Calculated properties

Sn3Ge3Si2 in Pmm2, No. 25; vdW-DF-cx; theoretical E_gap (HOMO-LUMO) 0.000 eV
In3AlN2P2 in Amm2, No. 38; DFT-HSE06; theoretical E_gap (HOMO-LUMO) 0.024 eV
AlB2N3 in P63mc, Zn substituting for Al, 12.5% Zn; MS0; theoretical E_gap (HOMO-LUMO) 0.000 eV
Ga4Al3As6Sb in Cm, No. 8, V_Al^0 center (site 1 of 3), 56-atom simulation cell; r2SCAN+D3(BJ); theoretical E_gap (HOMO-LUMO) 0.000 eV